Within ωB97M-V//ωB97X-D3(BJ), the ligand swap between (COD)PtH(CH$_{3}$) and SiH$_{4}$ in the gas phase, forming (COD)PtH$_{2}$ + SiH$_{3}$CH$_{3}$ (cod: 1,5-cyclooctadiene) (remark: not checked against measurements) is found to have an enthalpy of the singlet transition state for step 2 of 2 relative to the separated reactants at 298 K of 77.6 kJ/mol.

Within PW6B95-D3(BJ)//ωB97X-D3(BJ), the gas-phase ligand exchange NbCp(CO)4 + AlCl3 → NbCl(CO)4 + AlCpCl2 (remark: not checked against measurements; one step's saddle wasn't found in DFT) is found to have an enthalpy of the singlet transition state for step 1 of 2 relative to the separated reactants at 298 K of 44.6 kJ/mol.